First-principles data

When rutile TiO2 with 1 Si for Ti in 8 formula units ((110) film clamped to the lattice of SnO2, space group P1) is calculated with HSE06 on r2SCAN+rVV10 geometries (remark: not checked against measurements; for one orientation of the dopants), the calculated band gap is 3.88 eV. When an O atom (bonded to 1 In and 2 Ga; 3.16 Å from the defect) at an O vacancy (charge +2; the missing O was bonded to 1 In, 1 Ga and 2 Zn; nearest metals Zn at 1.9 Å, In at 2.4 Å, Zn at 2.8 Å, Ga at 2.8 Å and Ga at 3.6 Å) in a-In–Ga–Zn–O with cation ratio In:Ga:Zn = 2:1:1 is calculated with r2SCAN (remark: not checked against measurements; a learned potential made the glass; includes a lasting rearrangement of the glass; without the cell's charged background, about 0.2 eV higher per unit of positive charge; with the core hole its sign may differ), the initial-state ΔBE(O 1s) vs. the O mean in the defect-free film is 0.69 eV and the O 1s binding energy shift in the initial-state approximation, relative to the same atom without the defect is 0.25 eV. When a Ga atom (bonded to 4 O; 3.78 Å from the defect) at an O vacancy (charge 0; the missing O was bonded to 1 Ga and 2 Zn; nearest metals Ga at 1.4 Å, Zn at 1.8 Å, Ga at 2.9 Å, Zn at 3.1 Å and Ga at 3.8 Å) in InGaZnO₄ in a low-density amorphous state at 5.53 g/cm³ is calculated with r2SCAN (remark: not checked against measurements; a learned potential made the glass; with the core hole its sign may differ), the initial-state ΔBE(Ga 1s) vs. the Ga mean in the defect-free film is 0.16 eV and the Ga 1s binding energy shift in the initial-state approximation, relative to the same atom without the defect is -0.06 eV. We ran PBEsol on PtGe2 in Pnnm (r2SCAN structure, axes c < a < b) and found that its a-axis ρ₀λ figure of merit in the constant-mean-free-path approximation is 17.9 ×10⁻¹⁶ Ω m², its ρ₀λ product along b (constant mean free path approximation) is 13.2 ×10⁻¹⁶ Ω m², its ρ₀λ product along c (constant mean free path approximation) is 18.5 ×10⁻¹⁶ Ω m² and its product of bulk resistivity and electron mean free path ρ0λ (constant λ, conductivity averaged over directions) is 16.1 ×10⁻¹⁶ Ω m². We ran r2SCAN+rVV10 on the reaction O-H* + HfCp(NMe2)3 → O-Hf(C5H5)(NMe2)2* + HNMe2 (HfCp(NMe2)3 = (cyclopentadienyl)tris(dimethylamido)hafnium) at a full inhibitor layer of 1,2,4-triazole (bound by triazole + OH* → C2H2N3* + H2O; 3.4 per nm²), less one molecule per cell, on amorphous SiO₂ with 4.1 OH per 100 Å² of surface (surface cell area 1.45 nm²) (remark: not checked against measurements; one patch of a glass that a learned potential made; the slab has a lower form) and found that its reaction energy with the products still adsorbed, referenced to the separated reactants is -1.71 eV and its ΔE, separated reactants → separated products is -0.84 eV. When a gain peak (mostly the antisymmetric stretch of H bonded to two Ga) in the infrared difference spectrum (after less before, reacting groups only, field normal to the surface, 20 cm-1 line width) of the step H2(g) → H* + H* (at an adatom and the nearest rest atom (bare Ga and bare Ga)) on clean GaN(0001)-2×2 with Ga adatoms (1.0 nm² surface cell) is calculated with r2SCAN+rVV10 (remark: not checked against measurements; the product may have lower forms), the ΔIIR gained per cell (equal-height single line) is 11 km/mol. When supported Mo_4 cluster on bare β-phase Mo₂N(001) (before reaction with the surface) is calculated with r2SCAN+rVV10 (remark: this method missed its lab check; the slab's magnetism may be an artefact), the energy of the heaped or upright form less the flat-lying form is 1.80 eV. We ran r2SCAN + transition-state theory with a kT/h prefactor on non-defect O atom near the interface of a-InGaZnO₄ with an a-Al₂O₃ overlayer (2.0 Å into the amorphous Al2O3 from interface 1, total charge +1, reaction: O-H → H on another O, sought towards the channel's middle) (remark: one path at one site in one model; not checked against measurements) and found that its log10(k_reverse [s⁻¹]) at 125 °C, incl. ZPE is 9.7 and its log10(k_reverse [s⁻¹]) at 400 °C, incl. ZPE is 11.3. We ran r2SCAN with semicore states on an O atom (bonded to 2 In and 1 Ga at 1.93 to 2.04 Å) in a-In–Ga–Zn–O with cation ratio In:Ga:Zn = 1:2:1 (melt-quench model no. 3, without defects) (remark: such values missed their lab check; a learned potential made the glass; the sign means little, as η is near 1) and found that its C_Q (e²qQ/h) of ¹⁷O is 6.03 MHz. We ran CCSD(T)//ωB97X-D3(BJ) on dissociative electron attachment to gas-phase AlF₂Cl yielding AlFCl⁻ + F (remark: not checked against measurements) and found that its minimum energy thermochemically required for the reaction at 0 K is 4.48 eV. We ran r2SCAN+rVV10 on Mg-doped Al₀.₆₇Sc₀.₃₃N in the planar-constrained layered hexagonal phase (18.8% cation substitution, compensating vacancies at 6.25% of N sites) (fully relaxed, single Al₂₃Sc₁₆Mg₉N₄₅ SQS) (remark: not checked against measurements) and found that its a is 3.511 Å and its c is 4.283 Å. When hcp Zr (224̄1)[11̄00] symmetric tilt grain boundary is calculated with RPBE (remark: the same calculation in r2SCAN missed its lab check; may depend on the cell's size; the boundary is a wide layer), the grain boundary energy per unit area is 0.532 J m⁻². When a cubic titanium carbide(110) slab in Fm3̄m (bulk cleaved between layers separated by 1.53 Å, 15.3 Å slab with Ti and C in each outermost layer, after relaxation in the 1×1 cell, Ti lying 1.49 Å inward of the outermost atom) is calculated with r2SCAN, the atomic displacement along the outward surface normal from the bulk-truncated position is 0.03 Å, the displacement parallel to the surface from the ideal bulk site is 0.00 Å, the Bader effective charge Q is 1.76 e and the d_min(Ti-C) is 2.134 Å. When the Langmuir–Hinshelwood step MoOCl₄* + H* → MoOCl₃* + HCl* on the (110) surface of Mo precovered with 10.7 H per nm² (supercell area of 1.12 nm²) is calculated with harmonic transition-state theory on rev-vdW-DF2 (remark: this method missed its lab check on clean surfaces' barriers; an adsorbed state may be short-lived; it may split as it lands; the layer rearranges into a higher form than its reference, and a lower one may exist; only an estimate, as no saddle converged; may be too fast, as any rise to the separated fragments isn't counted), the 200 °C forward rate constant per site at unit coverages, log10(k/s⁻¹) is -7.5, the 300 °C forward rate constant per site at unit coverages, log10(k/s⁻¹) is -3.5 and the 400 °C forward rate constant per site at unit coverages, log10(k/s⁻¹) is -0.7. When SiI₂OH* dissociation to SiI₂* + OH* on Mo₃Si(110)-Si is calculated with r2SCAN+rVV10//rev-vdW-DF2 (remark: the same calculation in rev-vdW-DF2 missed its lab check), the Ea from the adsorbed reactant is 1.05 eV. When SiGe:Ga (F-43m, [Ga] = 1.5×10²¹ cm⁻³, 6.25% of the Ge sublattice) (periodically doped ordered alloy, neutral impurities, r2SCAN cell parameters from before doping, excluding SOC) is calculated with HSE06 on r2SCAN geometries (remark: not checked against measurements), the rms hole–impurity matrix element times supercell volume at momentum transfer 0.80 Å⁻¹, 0.36 eV from the band edge is 82 eV Å³. We ran rev-vdW-DF2 on r2SCAN+rVV10 geometries on Pd adatom on freestanding h-BN monolayer with a B vacancy, biaxially stretched by 2% (remark: the same calculation in r2SCAN+rVV10 missed its lab check) and found that its binding energy at the most stable site, relative to the free atom (positive = bound) is 5.87 eV, its energy at the penetration transition state, referenced to the free atom is -4.54 eV, its energy at the global minimum site vs. adatom on the pristine sheet is -4.67 eV and its ETS for penetration vs. adatom on the pristine sheet is -3.34 eV. We ran ωB97M-V/SMD//B3LYP-D4 on the fifth transition state in the aqueous cleavage of the Ta-O bond of TaO(OH)2-OTaO(OH)2 (a cluster model of Ta2O5) by two HF (3 further explicit waters, etchant at 1 mol/L, its parts already together, a path on which the metal first binds the new group; at this point: 2 H transfers) and found that its Ta(central)–O(leaving) Wiberg index is 0.34, its central Ta atomic charge (IAO) is 2.07 e and its q_IAO(leaving O) is -0.77 e. We ran PBE0-D3(BJ)//ωB97X-D3(BJ) on the gas-phase dissociation WCl(OH) → WCl + OH (remark: not checked against measurements; a ground state's spin is unsure) and found that its BDE at 0 K is 4.73 eV. When a surface Ir atom (bonded to 9 Ir, and to C of the adsorbate; 0.1 Å above the adsorbate-free surface's top heavy atom) beside intact adsorbed CF3 on pristine Ir(111) (at a coverage of 0.98/nm²) is calculated with r2SCAN+rVV10, the length of the shortest iridium–iridium bond is 2.73 Å, the max. Ir-Ir bond distance is 2.78 Å and the iridium–carbon bond distance to the adsorbate is 2.06 Å. We ran CCSD(T)//ωB97X-D3(BJ) on the reaction SiFI(g) + e⁻ → SiF(g) + I⁻(g) (remark: not checked against measurements) and found that its minimum energy thermochemically required for the reaction at 0 K is 0.08 eV. We ran rev-vdW-DF2 on CH₃NCH₂ adsorbed on the Al/Sc-terminated Al₃Sc(111) surface (remark: this method missed its lab check) and found that its E_ads (negative if bound) is -2.03 eV and its formation energy relative to CH₄(g), NH₃(g) and H₂(g) is 1.08 eV. When the gas-phase reaction CFBrI₂⁻ → CFBrI + I⁻ is calculated with ωB97M-V//ωB97X-D3(BJ) (remark: not checked against measurements), the fragmentation energy at 0 K is 0.63 eV. When an O atom (bonded to 1 In and 2 Ga; 2.76 Å from the defect) at interstitial H (charge -1; as a hydroxyl; nearest metals Ga at 2.5 Å, Ga at 2.5 Å, In at 2.5 Å, In at 2.6 Å and In at 2.7 Å) in amorphous In-Ga oxide (In:Ga = 3:1) is calculated with r2SCAN (remark: such values missed their lab check; a learned potential made the glass; metals trap two of the electrons, and in HSE06 such forms are almost never as stable as charge +1), the C_Q (e²qQ/h) of ¹⁷O is 5.75 MHz and the electric field gradient asymmetry parameter is 0.55. We ran rev-vdW-DF2 on the elementary step BBB* → B2* + B* at the Co/Si-terminated (100) surface of CoSi (remark: not checked against measurements; the surface itself rearranges; an adsorbed atom has sunk below the surface) and found that its reaction energy E_rxn, non-interacting separate adsorbates is 0.31 eV. We ran r2SCAN + transition-state theory on interstitial H in amorphous In-Ga-Zn oxide (In:Ga:Zn = 1:1:2) (162-atom sample no. 5) (remark: a learned potential made the glass; not checked against measurements) and found that its kinetic isotope effect for diffusion, DH/DD, at 100 °C is 2.2, its kinetic isotope effect for diffusion, DH/DD, at 200 °C is 2.0, its kinetic isotope effect for diffusion, DH/DD, at 300 °C is 1.9 and its kinetic isotope effect for diffusion, DH/DD, at 400 °C is 1.7. When the Ptᵢ defect in β-gallium(III) oxide in C2/m (most stable configuration on the diffusion path) is calculated with r2SCAN (remark: not checked against measurements), the V_rel (q = 0) is 19.1 Å^3. We ran PBE0-D3(BJ)/SMD//B3LYP-D4 on the wet-etch step in which aqueous HF₂⁻ breaks the Si-Ge bond of the SiGe cluster model Si(GeH₃)(OH)₂-GeH₃ (no further explicit waters, etchant at 1 mol/L, associative path) (remark: this method missed its lab check; the change with temperature is unreliable; with so few waters the separated reactants lie too high, so the etchant seems too reactive; ωB97M-V's barriers for Ge and SiGe are far above those from measured etch rates) and found that its common logarithm of the transition-state theory (TST) rate per bond per second in 1 molar etchant at 80 °C is 5.7. We ran r2SCAN+rVV10 on Hf(OMe)4 adsorbed on diamond(100)-(2×1), with one H on each dimer atom (molecular adsorbate, areal density 0.99 nm⁻²) and found that its shortest nonbonded Hf···H distance between adsorbate Hf and surface H is 3.02 Å and its largest Hf-O bond length change, adsorbed minus free molecule is 0.015 Å. We ran HSE06 ΔSCF on an O atom (bonded to 2 Si at 1.63 to 1.66 Å with an angle of 130°; 3.4 Å from the defect's centre; 0.8 Å into the amorphous SiO2 from the interface) at a Si dangling bond (backed by three Si) (charge 0; spin moment 1 μB; 0.9 Å into the Si from the interface) in a stack of SiO₂ film on the Si(001) substrate in model 3 (remark: atoms' shifts narrowly missed their lab check; one small model of the interface; the mean of any spin-split line) and found that its O 1s binding energy shift with respect to the same atom without the defect is 0.00 eV. When the C_{Si} defect in zinc-blende GeSi (ordered structure, neutral charge state, defect concentration 1×10²⁰ cm⁻³) is calculated with HSE06 (partly with r2SCAN force constants) + T-matrix and Boltzmann transport (remark: the same calculation in r2SCAN missed its lab check; the real, disordered material conducts heat much less well), the loss of lattice thermal conductivity (LTC) at 300 K is 30 % and the thermal resistivity increment ΔW (300 K) is 3.2 m K/kW. When P substituting for W at the coincidence interface of tetragonal WSi2(110) with Si-terminated 3C-SiC(111) (solute on an W site 1.1 Å from the interface, one per 0.71 nm², 4:9 cell match, 0.2° rotation, SiC strain -1.7% and -2.5%) is calculated with r2SCAN (remark: not checked against measurements; an idealized interface, with no sites tried inside the SiC), the E_seg relative to a substitutional site in bulk WSi₂ (negative if bound) is -2.77 eV.